{"compound": "a-InGaZnO₄ obtained at a quenching rate of 270 K ps⁻¹", "system": "In atom (bonded to 5 O; to 6 O without the defect; 2.82 Å from the defect) at an O vacancy (charge +2; the missing O was bonded to 2 In and 1 Ga; nearest metals Ga at 2.1 Å, In at 2.4 Å, In at 2.8 Å, Ga at 3.5 Å and In at 3.8 Å)", "method": "HSE06 on r2SCAN geometries", "remark": "such values missed their lab check, which had only other elements; a learned potential made the glass; includes a lasting rearrangement of the glass", "quadrupole coupling C_Q of ¹¹⁵In [MHz]": -190}